DFT results

SevenNet-0 (machine-learned potential) predicts that lead cadmium sulfide (Pb2CdS3) in Amm2 (remark: without LO-TO splitting) has an ω_max(Γ) of 257 1/cm.
SevenNet-0 (machine-learned potential) predicts that Zn2SnSiO6 in R3 (remark: without LO-TO splitting) has an ω_max(Γ) of 737 1/cm.
SG4 predicts that Sn3SiO8 in C222 (remark: without LO-TO splitting) has an ω_max(Γ) of 829 1/cm.
GFN1-xTB (tight binding) gives W4S2Se5Te in P3m1 (remark: without LO-TO splitting) an ω_max(Γ) of 439 1/cm.
PET-OMat-S (machine-learned potential) predicts that Sc2MnFeIr2Al2 in P-4m2 (remark: without LO-TO splitting) has an ω_max(Γ) of 318 1/cm.
PET-OMAD-S (machine-learned potential) predicts that In2GaBSb4 in I-42m (remark: without LO-TO splitting) has an ω_max(Γ) of 479 1/cm.
PET-OMAD-S (machine-learned potential) gives mercury beryllium sulfide (Hg3BeS4) in R3m (remark: without LO-TO splitting) an ω_max(Γ) of 604 1/cm.
SevenNet-l3i5 (machine-learned potential) predicts that manganese oxide (Mn2O3) in R-3 (remark: without LO-TO splitting) has an ω_max(Γ) of 554 1/cm.
Stillinger-Weber (force field) predicts that CdZn4S2Te3 in Cm (remark: without LO-TO splitting) has an ω_max(Γ) of 426 1/cm.
PET-OMat-S+D3(BJ) (machine-learned potential) predicts that Hg6S5Te in C2 (remark: without LO-TO splitting) has an ω_max(Γ) of 269 1/cm.
DFT (PBEsol) gives V3NP in I4/mcm (remark: without LO-TO splitting) an ω_max(Γ) of 705 1/cm.
DFT (r2SCAN) gives UReB3 in P63/mmc (+1.2% biaxial strain in the (0001) plane) (remark: without LO-TO splitting) an ω_max(Γ) of 926 1/cm.
PET-MAD-S 1.6+D3(BJ) (machine-learned potential) gives C20H18 in C2 (at 4.5 GPa) (remark: without LO-TO splitting) an ω_max(Γ) of 3224 1/cm.
DFT (PBEsol) predicts that Zr4B2SbS in P-6m2 (remark: without LO-TO splitting) has an ω_max(Γ) of 550 1/cm.
PET-OMat-S (machine-learned potential) gives Ag2Cu4Ni3Sn3 in P3m1 (remark: without LO-TO splitting) an ω_max(Γ) of 203 1/cm.
hybrid DFT (HSE06) gives BaGa2Se2Te2 in Cccm (remark: without LO-TO splitting) an ω_max(Γ) of 267 1/cm.
PET-MAD-S 1.6+D3(BJ) (machine-learned potential) gives CH4 in I-43m (pressurized to 1.5 GPa) (remark: without LO-TO splitting) an ω_max(Γ) of 3156 1/cm.
rev-vdW-DF2 predicts that CoAsO4 in C2/m (remark: without LO-TO splitting) has an ω_max(Γ) of 650 1/cm.
r2SCAN+D3(BJ) predicts that silver uranium oxide (Ag2UO4) in Cmmm (remark: without LO-TO splitting) has an ω_max(Γ) of 621 1/cm.
PET-MAD-S 1.6 (machine-learned potential) gives Rb2Cd2PAs in P3m1 (remark: without LO-TO splitting) an ω_max(Γ) of 229 1/cm.
MACE-MPA-0 (machine-learned potential) predicts that Sn3Ti3CoSeS in P-6 (remark: without LO-TO splitting) has an ω_max(Γ) of 256 1/cm.
PET-MAD-S 1.6 (machine-learned potential) gives indium copper aluminum oxide (InCuAl2O4) in P-6m2 (remark: without LO-TO splitting) an ω_max(Γ) of 774 1/cm.
PET-OMat-S+D3(BJ) (machine-learned potential) predicts that BeMg2Zn2SeTe4 in Cm (remark: without LO-TO splitting) has an ω_max(Γ) of 475 1/cm.
MACE-MPA-0 (machine-learned potential) predicts that Ba3GeO in Pm-3m (remark: without LO-TO splitting) has an ω_max(Γ) of 160 1/cm.